We ran r2SCAN+rVV10 on the reaction Zn-O + H2 → Zn-H + H-O of one molecule with one Zn-O bond in amorphous InGaZnO4 (at one 2.05 Å bond picked for a low transition state, with the attacked Zn bonded to 4 O, and the leaving O to 2 Ga and 2 Zn at angles of 99°, 113° and 126° to the bond, in the product) (remark: a learned potential made the glass; other bonds change too; reducing the cations instead may be far more favourable) and found that its net charge on the attacked Zn by Bader partitioning is 1.10 e, its net atomic charge of the leaving O from Bader analysis is -1.30 e, its q_Bader(attacking H of the molecule) is -0.36 e and its QTAIM charge of the transferred H atom is 0.59 e.